First-principles data

- Fr2MoOCl5 in I4mm, V(O)⁰, 36 atoms per supercell: PBEsol (remark: doubtful: the cell isn't fully relaxed) net spin moment of the cell 5.925 μB, largest spin moment on one atom 1.951 μB
- Rb2BaO2 in C2/m, Y substituting for Ba, 1 in 7: r²SCAN (remark: doubtful) net spin moment of the cell 0.000 μB, largest spin moment on one atom 0.002 μB